Simulation summary

Calculations on AlB2-type PuB2 (P6/mmm) (+1% uniaxial strain along [0001]) with PBEsol (remark: not the ground state) yield a computed VBM–CBM gap of 0.00 eV.
Calculations on MnPt7 (R-3m) with OFR2 yield a computed VBM–CBM gap of 0.00 eV.
With PBEsol+DMFT, we obtain for Co3Ni4 (I4/mmm) (at 6 GPa) a computed VBM–CBM gap of 0.00 eV.
Calculations on titanium nitride bromide (R-3m) (+1.5% biaxial strain in the (0001) plane) with evGW0@r²SCAN yield a computed VBM–CBM gap of 1.94 eV.
Calculations on K2Ga2O2TeS (Pmm2) with LDA yield a computed VBM–CBM gap of 0.00 eV.
With AM05, we obtain for BaPdO3 (P6_3mc) a computed VBM–CBM gap of 1.58 eV.
Calculations on Mg4La4BiP3O2 (Amm2) with optPBE-vdW yield a computed VBM–CBM gap of 0.00 eV.
Calculations on MgAg2SiTeSe3 (Cc) with HSE06 yield a computed VBM–CBM gap of 0.00 eV.
With N12, we obtain for BaMgAg2Al (C2) a computed VBM–CBM gap of 0.00 eV.
With r²SCAN, we obtain for Cd2HgSSe2 (Cmc2_1) a computed VBM–CBM gap of 0.65 eV.
With HSE06, we obtain for TmCuGe (P6_3mc) (-1.2% uniaxial strain along [11-20]) a computed VBM–CBM gap of 0.00 eV.
With PBEsol+DMFT, we obtain for FeMn5 (P4/mmm) (on the lattice of FeNi5) a computed VBM–CBM gap of 0.00 eV.